Q: What does r²SCAN+U give for rhombohedral RhFeO₃ (space group R3c)?
A: The maximum on-site magnetic moment is 3.88 Bohr magnetons, the magnetisation μ0M is 0.00 T and the energy of the lowest non-ferromagnetic order relative to the ferromagnetic state is -123 meV per magnetic atom.

Task: estimate the DFT-HSE06 result for monoclinic VRhIn₂Zn₂O₉ (space group C2/m).
Answer: magnetization M 0.00 μB per atom

Task: estimate the strained cells' stresses (r²SCAN+rVV10) result for monoclinic AuCdCuSiTe₄ (space group Pc).
Answer: longitudinal modulus M passed to AMSET 82 GPa

Task: estimate the r²SCAN+rVV10 result for hexagonal Ga₃Er₅ (space group P6₃/mcm) (remark: 4f moments left out).
Answer: maximum on-site magnetic moment 0.06 Bohr magnetons, magnetisation μ0M 0.05 T and abs(P(EF)) 0.00 %

Task: estimate the r²SCAN+U result for monoclinic Sc₂Cu₂Ge₄O₁₃ (space group P2₁/m).
Answer: calculated band-gap energy 2.75 eV

Task: estimate the DFT-r2SCAN result for MoRu3B8 (space group Pmm2).
Answer: shear modulus μ 228 GPa and Young modulus 548 GPa

Q: What does a fit to the RPA's screening (on r²SCAN's bands) give for zinc-blende InP (space group F-43m)?
A: The range-separation parameter of the model dielectric function is 1.19 Å⁻¹.

Q: What does DFT-HSE06 give for monoclinic Y₇LaO₁₂ (space group C2/c)?
A: The lattice thermal conductivity along the most conductive direction at room temperature from the Boltzmann transport equation with HSE06 is 7.88 W m-1 K-1.

Task: estimate the r²SCAN+rVV10 result for monoclinic BiSb₃Te₆ (space group C2/m).
Answer: bulk modulus B 30 GPa
When Bi0.5Sb1.5Te3 (alloy, R-3m) is measured, the bulk modulus is 43.7 GPa (initial sample before powdering, 4 mass% excess Te, ultrasonic).

Q: What does DFT-PBEsol give for hexagonal SnPb₃ (space group P6₃/m) (remark: relaxed again into space group P6_3/mmc)?
A: The Allen–Dynes logarithmic average frequency is 5.2 meV, the defect-free London length λL is 36 nm, the ξ0 (clean limit) is 111 nm, the superconducting gap variation over the Fermi surface is 37 % and the electron–phonon coupling constant times mean square phonon energy is 51 meV².

Q: What does DFT-r2SCAN give for CdAl3As3Se (space group R3m)?
A: The atomic volume is 24.1 Å^3/atom.

Q: What does Ziman's formula (on r²SCAN's electron-phonon coupling, with PBEsol's spin-orbit correction) give for trigonal Ge₂Te₃ (space group P-3m1) (spin-orbit: if heavy)?
A: The temperature coefficient of the phonon-limited resistivity at room temperature (r2SCAN, with any spin-orbit correction) is 0.342 % per K.

Q: What does DFT-r2SCAN give for orthorhombic IrReB₂ (space group Imm2)?
A: The magnetization M is 0.00 μB per atom.

Q: What does anisotropic Eliashberg theory in r²SCAN give for hexagonal GaZr₂N (space group P6₃/mmc)?
A: The anisotropic Eliashberg Tc (r2SCAN, with any spin-orbit correction) is 1.2 K.

Q: What does a fit to the RPA's screening (on r²SCAN's bands) give for monoclinic TaSiN₃ (space group C2/m)?
A: The range-separation parameter of the model dielectric function is 1.44 Å⁻¹.

Task: estimate the DFT-r2SCAN result for Ag4HgP12 (space group P21/c).
Answer: bulk modulus B 64 GPa

Q: What does r²SCAN+rVV10 give for the (02-1) surface of CsGe2Br5 (space group P1)?
A: The surface energy γ is 0.19 J m⁻².

Q: What does optB86b-vdW give for rhombohedral LaN (space group R3m)?
A: The magnetization M is 0.00 μB per atom.

Q: What does AMSET without the carriers' screening of phonons (r²SCAN's bands fitted to HSE06's, with spin-orbit coupling) give for Sn3SeS2 (space group Pnma) (temperature: 900, bands: hse06, carriers: electrons, doping: 19)?
A: The μn at 900 K from AMSET is 42 cm²/(V s), the electron mobility μe at 900 K along the second-highest-mobility axis (AMSET) is 47 cm²/(V s), the fraction of electron scattering due to polar phonons in the pure crystal at 900 K is 96 %, the 1/τ_POP (electrons, pure crystal, 900 K) is 133.2 per ps, the μn from AMSET at 900 K and 10¹⁹ electrons/cm³ is 40 cm²/(V s) and the n-type electrical conductivity from AMSET at a carrier density of 10¹⁹ cm⁻³ and T = 900 K is 64 S/cm.

Q: What does DFT-PBEsol give for hexagonal VHf₃ (space group P6₃/mmc)?
A: The shear modulus μ is 21 GPa and the Young modulus is 60 GPa.

Task: estimate the DFT-r2SCAN result for orthorhombic NiYH₃ (space group Cmcm).
Answer: formation enthalpy -0.57 eV per atom

Task: estimate the DFT-r2SCAN result for the (100) surface of Gd6Si3B (space group Amm2).
Answer: surface energy γ 1.17 J m⁻²

Q: What does DFT-r2SCAN give for triclinic PdPo₇O₁₆ (space group P1)?
A: The shear modulus μ is 46 GPa and the Young modulus is 120 GPa.

Task: estimate the DFT-HSE06 result for PO2Cl (space group Pna21).
Answer: magnetization M 0.00 μB per atom

Q: What does DFT-r2SCAN give for trigonal Ti₂HfN₃ (space group P-3m1)?
A: The shear modulus μ is 186 GPa and the Young modulus is 456 GPa.

Q: What does DFT-r2SCAN give for orthorhombic Pt₃CaO₆ (space group Cmmm) (temperature: 300)?
A: The r2SCAN BTE lattice thermal conductivity along c at room temperature is 50.31 W m-1 K-1.

Task: estimate the r²SCAN+rVV10 result for the monoclinic WCsOF₆ (0 1 0) surface (space group Cm).
Answer: surface energy γ 0.19 J m⁻²

Q: What does DFT-r2SCAN give for the (11-23) surface of Co3Ga3O8 (space group R-3m) (remark: may be polar)?
A: The surface energy γ is 1.66 J m⁻².

Task: estimate the DFT-r2SCAN result for tetragonal LaC2 (space group I4/mmm).
Answer: formation enthalpy -0.32 eV per atom
Measurements on it find a formation enthalpy of -17 kcal/mol, or -0.246 eV/atom (298 K).

Task: estimate the DFT-HSE06 result for hexagonal MoGe₂ (space group P6₂22).
Answer: calculated smallest direct gap 0.79 eV

Q: What does DFT-r2SCAN give for the tetragonal Ga₃Mo₂Ta₇ (0 0 1) surface (space group P4₂/mmc)?
A: The surface energy γ is 2.55 J m⁻².

Task: estimate the DFT-r2SCAN result for the trigonal BeSi₆C₆ (01-12) surface (space group P-3m1).
Answer: surface energy γ 2.85 J m⁻²